Simulation summary

With r2SCAN+D3(BJ), we obtain for monoclinic Ta2Nb2Ru (C2/m) (remark: doubtful: it includes the strain energy of another functional's geometry) an energy relative to the composition-weighted average of Nb4Ru and Ta4Ru in their R-3m forms of -43.84 meV atom⁻¹.